Calculated properties

the aqueous cleavage of the Si-N bond of Si(NH2)(OH)2-NHSiH3 (a cluster model of silicon nitride) by HO2⁻ (keeping its O-O bond), 3 further explicit waters, etchant at 1 mol/L, associative path by ωB97M-V/C-PCM//B3LYP-D4 (remark: this method missed its lab check) -> Gibbs energy of the reactant complex relative to the separated reactants (25 °C) -4.8 kJ/mol, Gibbs energy of the first transition state relative to the separated reactants (Si-O forms, 25 °C) 28.9 kJ/mol, Gibbs energy of the first intermediate relative to the separated reactants (adduct, 25 °C) 9.4 kJ/mol, Gibbs energy of the second transition state relative to the separated reactants (H transfer, 25 °C) 38.4 kJ/mol, Gibbs energy of the second intermediate relative to the separated reactants (adduct, 25 °C) 31.4 kJ/mol, Gibbs energy of the third transition state relative to the separated reactants (Si-N breaks, 25 °C) 29.1 kJ/mol
the aqueous cleavage of the Ti-N bond of TiF3-NHTi(OH)3 (a cluster model of the oxidised surface of a nitride of Ti) by HO2⁻ (keeping its O-O bond), 3 further explicit waters, etchant at 1 mol/L, a path on which the metal first binds the new group by ωB97M-V/SMD//B3LYP-D4 (remark: this method missed its lab check; includes the metal's uptake of water; the metal may hold too few waters; forms with a further bridge, which can be much lower, were left out) -> Gibbs energy of the reactant complex relative to the separated reactants (25 °C) -139.8 kJ/mol, Gibbs energy of the first transition state relative to the separated reactants (Ti-O forms, 25 °C) -106.0 kJ/mol, Gibbs energy of the first intermediate relative to the separated reactants (with the bond whole and a new group other than water on the metal, 25 °C) -123.4 kJ/mol, Gibbs energy of the second transition state relative to the separated reactants (H transfer, 25 °C) -110.1 kJ/mol, Gibbs energy of the second intermediate relative to the separated reactants (with the bond whole and a new group other than water on the metal, 25 °C) -140.8 kJ/mol, Gibbs energy of the third transition state relative to the separated reactants (2 H transfers, 25 °C) -139.9 kJ/mol
aqueous cleavage of the Si-O bond of Si(OH)3-OGe(OH)3 (a cluster model of SiGe's oxide) by HF2⁻ with NH4⁺, associative route in 1 M pre-associated etchant with 3 extra explicit solvent waters by LC-ωPBE-D3(BJ)/SMD//B3LYP-D4 (remark: this method missed its lab check) -> Gibbs energy of the reactant complex relative to the separated reactants (25 °C) 2.4 kJ/mol, Gibbs energy of the first transition state relative to the separated reactants (Si-F forms, 25 °C) 47.4 kJ/mol, Gibbs energy of the first intermediate relative to the separated reactants (adduct, 25 °C) 29.1 kJ/mol, Gibbs energy of the second intermediate relative to the separated reactants (adduct, 25 °C) 36.9 kJ/mol, Gibbs energy of the product complex relative to the separated reactants (25 °C) 7.0 kJ/mol
reaction of the OH⁻ anion with Ge(SiH3)(OH)2–SiH3 (model compound for SiGe) that cleaves the Ge–Si linkage in water, explicit solvation by 2 further H2O, 1 mol dm⁻³ etchant, by an associative mechanism by ωB97M-V/SMD//B3LYP-D4 (remark: this method missed its lab check) -> Gibbs energy of the reactant complex relative to the separated reactants (25 °C) 6.5 kJ/mol, Gibbs energy of the first transition state relative to the separated reactants (Ge-O forms and H transfer, 25 °C) 17.4 kJ/mol, Gibbs energy of the first intermediate relative to the separated reactants (adduct, 25 °C) 13.7 kJ/mol, Gibbs energy of the second transition state relative to the separated reactants (Ge-Si breaks, 25 °C) 56.6 kJ/mol, Gibbs energy of the second intermediate relative to the separated reactants (with the bond broken and a new group on the center, 25 °C) 52.2 kJ/mol, Gibbs energy of the third transition state relative to the separated reactants (H transfer, 25 °C) 64.2 kJ/mol